Computed values

Formula, Symmetry, Functional, Remark, Enthalpy of mixing ΔH_mix from the R3m end members GaAlSb₂ and GaAlP₂ [meV per atom]
Al₂Ga₂Sb₃P, Pm, PBEsol+D3(BJ), doubtful: it includes the strain energy of another functional's geometry, 36.01